formula  symmetry  system  method  share of the lattice thermal conductivity that is tunnelling between modes at 300 K by the Boltzmann equation in HSE06, with one element's mass changed [%]  share of the heat-carrying phonons' scattering that is by four-phonon collisions at 300 K by the Boltzmann equation in HSE06, with one element's mass changed [%]  free path beyond which half of the heat is carried at 300 K by the Boltzmann equation in HSE06, with one element's mass changed [nm]  lattice thermal conductivity along a at 300 K by the Boltzmann equation in HSE06, with one element's mass changed [W/(m K)]  lattice thermal conductivity along b at 300 K by the Boltzmann equation in HSE06, with one element's mass changed [W/(m K)]  lattice thermal conductivity along c at 300 K by the Boltzmann equation in HSE06, with one element's mass changed [W/(m K)]
CaCo2GeO6  C2/m  temperature: 300, mass of: Ge, mass: 58.7  Boltzmann equation in the hybrid HSE06, with Ge's mass set to 58.7  1.00  4.0  36.3  31.93  30.75  8.74